Computed values

- clean (110) surface of tungsten in comparison with amorphous SiO2 bearing 4.1 OH per square nanometer, initial uptake of HfCl4 after the inhibitor 1,2,4-triazole (100 Pa; a full layer wherever it stays), precursor at 10 Pa: transition-state theory on r2SCAN+rVV10 (no better than guessing on published processes) (remark: this method missed its lab check on sticking probabilities; first steps on ideal surfaces, not a film's selectivity; one patch of a glass that a learned potential made; the slab has a lower form; this approach missed its lab check on selectivity; uptake on W(110) may be too high) log10 of the W(110)/SiO2 uptake rate ratio at 150 °C 0.0, log10 of the W(110)/SiO2 uptake rate ratio at 250 °C 0.0
- wurtzite GaN, Sr substitutional on Ga, charge -1, no free-carrier scattering, 1e20 defects/cm³: PBEsol (partly with r2SCAN force constants) + T-matrix and Boltzmann transport (remark: the same calculation in r2SCAN missed its lab check on dopants that give free carriers; the defect's scattering is probably a little low; from a small supercell, whose images affect the defect strongly) average defect scattering rate of 1 THz phonons from the force-constant difference alone 0.32 ns⁻¹, average defect scattering rate of 1.5 THz phonons from the force-constant difference alone 2.0 ns⁻¹, average defect scattering rate of 2 THz phonons from the force-constant difference alone 10 ns⁻¹, average defect scattering rate of 3 THz phonons from the force-constant difference alone 210 ns⁻¹, average defect scattering rate of 4 THz phonons from the force-constant difference alone 69 ns⁻¹, average defect scattering rate of 6 THz phonons from the force-constant difference alone 35 ns⁻¹
- Dy-doped monoclinic ZrO2 (P21/c) with Dy on 6.25% of cation sites and charge-compensating vacancies on 1.56% of O sites, stress-free, one quasi-random Zr30Dy2O63 cell: r2SCAN meta-GGA (remark: not checked against measurements) minimum pseudocubic lattice parameter 5.188 Å, intermediate pseudocubic lattice constant 5.231 Å, largest pseudocubic lattice parameter 5.356 Å
- MoAl5 [P6_322], r2SCAN structure: r2SCAN + spin-orbit coupling + Boltzmann transport with a constant relaxation time (remark: the same calculation in r2SCAN missed its lab check on Hall coefficients for a constant mean free path; a component's sign depends on the scattering that is assumed) ordinary RH (B ∥ a, B → 0, 295 K) -4.92 ×10⁻¹⁰ m³/C, ordinary Hall coefficient R0 in the low-field limit (T = 295 K, H ∥ c, negative for electrons) -1.90 ×10⁻¹⁰ m³/C, orientationally averaged weak-field ordinary Hall coefficient at 295 K -3.91 ×10⁻¹⁰ m³/C
- reaction cod* + O* → cyclo[CCH2CH2CHCHCH2CH2CH]* + OH* on Ir(211), cod: 1,5-cyclooctadiene: harmonic transition-state theory on rev-vdW-DF2 (remark: this method missed its lab check on barriers) lg(kf/s⁻¹) at 200 °C, site-normalised, unit coverages -2.3, lg(kf/s⁻¹) at 300 °C, site-normalised, unit coverages 0.4, lg(kf/s⁻¹) at 400 °C, site-normalised, unit coverages 2.3, log10 of the reverse rate coefficient in s⁻¹ per surface site at 300 °C, for unit coverages of the reacting species -1.3
- bromine loss from adsorbed SiBrCl3 (SiBrCl3* → SiCl3* + Br*) on the Si/Ti-terminated C54-TiSi2(131) slab with bulk axes a < b < c: r2SCAN+rVV10//rev-vdW-DF2 (remark: the same calculation in rev-vdW-DF2 missed its lab check; no saddle was found on the path) barrier along the proposed path, relative to the adsorbed reactant 0.01 eV, energy of the highest point on the proposed path relative to the gas-phase reactant -0.91 eV
- alpha-quartz SiO2 [P3221], interstitial Pt, charge -1, spin 1/2, about C1 symmetry, nucleus: O with 2 Si at 1.60 to 1.86 Å and 1 Pt at 2.35 Å, 2.35 Å from the atom with the most spin: DD-PBE0 on HSE06 geometries (remark: this charge is never the stable one) a_iso(¹⁷O) -114 MHz, electron–nuclear dipolar coupling constant T for ¹⁷O (A∥ = A_iso + 2T) -30.4 MHz, ¹⁷O quadrupole coupling constant 3.89 MHz, spin density integrated over the atom's Voronoi cell 0.178 electrons
- non-crystalline HfO2 with 6.7 surface OH groups per square nanometer, reaction C2H3O2* + H2 → AcOH + H* at a full inhibitor layer of acetic acid (bound by AcOH + OH* → C2H3O2* + H2O; 6.7 per nm²), 1.19 nm² cell, gas at 10 Pa: transition-state theory on optB88-vdW//r2SCAN+rVV10 (remark: r2SCAN+rVV10 missed its lab check on layers' densities and losses; an approximate top, which may be no true saddle; an unconfirmed saddle; one patch of a glass that a learned potential made; with estimated vibrations) activation energy for reaction out of the adsorbed state from the Arrhenius equation at 250 °C 2.11 eV, log10(k/s⁻¹) from the adsorbed state at 250 °C -8.8, lg(k_rev/s⁻¹), T = 250 °C 11.5, log10 γ (γ = reaction probability per collision) at 250 °C -22.0
- CHNH* → CH* + NH* on Al/Ir-terminated IrAl(110): harmonic transition-state theory on rev-vdW-DF2 (remark: this method missed its lab check on barriers) log10(k1/s⁻¹), forward step, T = 200 °C 0.1, log10(k1/s⁻¹), forward step, T = 300 °C 2.3, log10(k1/s⁻¹), forward step, T = 400 °C 4.0, log10 of the reverse rate coefficient in s⁻¹ per surface site at 300 °C, for unit coverages of the reacting species 3.6
- InP [P6_3mc], (10-10) IDB*, repeated every 29 Å: TASK on r2SCAN geometries (remark: not checked against measurements; a shift away from the gap comes only from the repetition) computed decrease in band gap -0.031 eV, valence-band offset relative to the perfect crystal (positive when the edge is higher) -0.005 eV, conduction band offset relative to the perfect crystal (positive upward) 0.026 eV
- monoclinic ZrO2, O interstitial adjacent to a Ge substitutional on Zr, in its lowest form at each charge: HSE06 hybrid DFT (remark: not checked against measurements) defect level E(0/-2) − Ev, hydrostatic strain with ΔV/V₀ = -1.5% 2.444 eV, defect level E(0/-2) − Ev, hydrostatic strain with ΔV/V₀ = +1.5% 2.595 eV, defect level E(0/-2) − Ev, (001) biaxial strain of -2% 2.482 eV, defect level E(0/-2) − Ev, (001) biaxial strain of +2% 2.650 eV, ε(0/-2) − E_VBM under [100] uniaxial stress at -1% strain 2.506 eV, ε(0/-2) − E_VBM under [100] uniaxial stress at +1% strain 2.526 eV
- antiparallel bilayer HfS2 with AbC AcB stacking, at +4% biaxial strain, sites lettered from the bottom, anions in capitals: rev-vdW-DF2 with spin-orbit coupling (remark: not checked against measurements) vacuum-aligned VBM (upper-side vacuum as zero, at 0.25 of the Γ-to-K path) -6.648 eV, layer 1 character of the valence-band maximum (bottom layer = 1) 50 %, layer 2 character of the valence-band maximum (bottom layer = 1) 50 %, M-valley conduction band edge Ec relative to the vacuum level on the upper side -5.209 eV, share of the CBM partial charge density in layer 1 from the bottom 52 %, share of the CBM partial charge density in layer 2 from the bottom 48 %
- beta-Ga2O3 [C2/m], Ge on Ga's site, tetrahedral Ga site, charge +1, no free-carrier scattering, 1e20 defects/cm³, averaged over directions: r2SCAN + T-matrix and Boltzmann transport (remark: this method missed its lab check on dopants that give free carriers; the defect's scattering is probably a little low) phonon thermal conductivity at room temperature with defect-induced force-constant changes but no mass difference 18.1 W m-1 K-1
- CH2OH* → CHOH* + H* on the Al-terminated RuAl(100) surface: r2SCAN+rVV10//rev-vdW-DF2 (remark: the same calculation in rev-vdW-DF2 missed its lab check) forward activation barrier from the adsorbed reactant 2.00 eV
- diamond-cubic Ge [Fd-3m], N on Ge's site next to Si on Ge's site, net spin 1 μB at charge 0 and 0 μB at charge -1: HISS (remark: from an extrapolated curve; such barriers missed their lab check, and real ones can be far lower) classical electron capture barrier at charge 0 from the configuration coordinate diagram 0.04 eV, hole capture barrier Eb (classical, CCD, initial charge state q = -1) 0.02 eV
- the transition state of the gas-phase reaction Hf(MeCp)2(CH3)2 + HOSiH2OSiH2OH → Hf(OSiH2OSiH2OH)(MeCp)2(CH3) + CH4, singlet path; second reactant: a molecular model of a pair of neighbouring silanols; surface modeled: silica: ωB97X-D3(BJ) magnitude of the imaginary wavenumber 398 cm-1, length of the extra hafnium-hydrogen bond connecting the two reaction partners 2.24 Å, Hf-H MBO (additional reactant–reactant bond) 0.16, sum of Hirshfeld charges on the atoms of the first reactant 0.07 e
- 4H-SiC(0001) with a full monolayer of hydrogen atop the surface silicon atoms, Ru atom (in H3O4Ru; bonded to 4 O, and to 2 Si and C of the surface) of reacted RuO4 (split into ORu (on C and Si) and 3 × OH (with H from the slab, on Si)), coverage 1.02 per nm²: PBEsol ΔSCF on r2SCAN+rVV10 geometries (remark: not checked against measurements; other products may be lower; less sure for a transition metal in a compound) ΔEB(Ru 3d5/2) relative to Ru bound to 4 O in RuO4(g) -9.15 eV
- clean Ru(0001) surface, Cl atom (bonded to 3 Ru of the surface) of reacted SiMe3Cl (split into C3H9Si (on Ru) and Cl (on Ru)), coverage 0.99 per nm²: r2SCAN on r2SCAN+rVV10 geometries (remark: other products may be lower) ground-state q_Bader(Cl) -0.50 e, QTAIM charge of Cl in the presence of the core hole, including the hole's charge -0.04 e, Bader electrons gained by the adsorbate upon core-hole creation (overestimates the charge transfer) 0.61
- wurtzite AlN with 18.8% Mg on the cation sublattice compensated by V_N on 6.25% of N sites, stress-free, one quasi-random Al39Mg9N45 cell, single domain: DFT-LDA (remark: the same calculation in r2SCAN+rVV10 missed its lab check) piezoelectric coefficient d33 12.9 pm/V, piezoelectric coefficient d31 -4.6 pm/V, piezoelectric coefficient d15 -3.9 pm/V, d33,f (clamped film, along c) 8.80 pm/V
- TiO2(110) (rutile, chlorinated, terminal Cl: 2.6 nm⁻², bridging Cl: 2.6 nm⁻²), etch step *TiCl + *O + HF(g) + HF(g) → *TiCl-F + *O-H + HF(g) (HF splitting its H-F bond over TiCl and O, with a second HF as the proton's relay), 1.15 nm² cell: RPBE//r2SCAN+rVV10 (remark: not checked against measurements; includes the strain of a crowded layer; other bonds change too; sensitive to the slab's thickness; the product isn't quite the equation's) energy of reaction between the separated reactants and the separated products -0.44 eV, reaction energy before product desorption, relative to the separated reactants -0.73 eV, product desorption energy 0.29 eV
- gaseous Co(CO)(NO)(NCMe)⁺, doublet, cation of: (acetonitrile)(carbonyl)(nitrosyl)cobalt: ωB97X-D3(BJ) Hirshfeld charge q(Co) 0.36 e, Hirshfeld charge of the carbonyl ligand 0.18 e, Hirshfeld charge on the nitrosyl ligand 0.14 e, Hirshfeld charge on the acetonitrile ligand 0.31 e, net Hirshfeld spin population at the Co site 1.84, unpaired spin population on the carbon monoxide ligand from Hirshfeld analysis 0.00
- ZnInGaO4 [R3m], Sb substitutional on Ga, ordered model, neutral, 1e20 defects/cm³, 300 K, relaxation-time approximation: HSE06 (partly with r2SCAN force constants) + T-matrix and Boltzmann transport (remark: the same calculation in r2SCAN missed its lab check; the real, disordered material conducts heat much less well) frequency below which phonons contribute 50% of κL 1.3 THz, phonon mean free path at 50% cumulative thermal conductivity 150 nm
- fluorine incorporated in place of oxygen in an amorphous In-Ga-O network (In-to-Ga ratio of 3 to 1), at an O site originally bonded to Ga at 1.85 Å, In at 2.17 Å, In at 2.31 Å, In at 2.32 Å: HSE06 hybrid DFT (remark: a learned potential made the glass; not checked against measurements; one site in one model; includes a lasting rearrangement of the glass) E_CBM - E(+/-) -1.57 eV
- Ta [Im-3m], tungsten on a tantalum site at a coherent twin boundary (CTB) on (112), after sliding sideways from the ideal structure: r2SCAN meta-GGA (remark: not checked against measurements) segregation energy at the site closest to the fault plane (negative = bound) 0.216 eV, ΔE_seg (most favorable site near the fault, negative = segregation favored) 0.027 eV